Simulation summary

When the gas-phase dissociative electron attachment e⁻ + SnMe3(vinyl) → SnMe3 + C2H3⁻ is calculated with r²SCAN-D4//ωB97X-D3(BJ) (remark: not checked against measurements), the thermochemical onset at 0 K is 2.55 eV.

When the loss of Cl⁻ from AlHCl on gas-phase electron attachment to leave neutral AlH is calculated with B2GP-PLYP-D3(BJ)//ωB97X-D3(BJ) (remark: not checked against measurements), the thermochemical onset at 0 K is 0.15 eV.

When the reaction SiH2BrI(g) + e⁻ → SiH2Br⁺(g) + I(g) + 2e⁻ is calculated with PBE0-D3(BJ)//ωB97X-D3(BJ) (remark: not checked against measurements), the thermochemical onset at 0 K is 10.98 eV.

When the electron-induced loss of a singly charged chlorine cation from gas-phase CoCl(OH) leaving neutral Co(OH) and 2 free electrons is calculated with r²SCAN-D4//ωB97X-D3(BJ) (remark: not checked against measurements), the thermochemical onset at 0 K is 17.57 eV.